Calculated properties

crystal  symmetry  functional  result
Cs2NaSbCl6 double perovskite  -  r2SCAN+rVV10  shear modulus 13 GPa; Young's modulus 34 GPa
PtTe  P42/m  r2SCAN+rVV10  relative area of the {001} form in the equilibrium morphology 0.0 %